According to RPBE at r²SCAN's lattice, the C_Si–V_Si complex in zinc-blende Si₀.₅Ge₀.₅ in F4̄3m, cubic (alloy with long-range order, defect charge -1, defect symmetry Cs) (remark: the ground state's spin is unsure; the cell may be too small) has a mean distance from C to 4 Ge neighbours (for the defect's C, 64-site cell, one k-point) of 2.102 Å.